PBEsol (partly with r2SCAN force constants) + T-matrix predicts that Ti incorporated on the C sublattice (Ti_C) in 3C-SiC (space group F-43m, #216) (relaxed off-site Ti, interstitial–vacancy-like configuration, defect charge +2) (remark: not checked against measurements; the defect's scattering is probably a little low; a charged defect's resonance can depend on the cell's size; from a small supercell, whose images affect the defect strongly) has a lowest resonant phonon-scattering frequency (sharp or broad, from the scattering phase shifts) of 5.2 THz.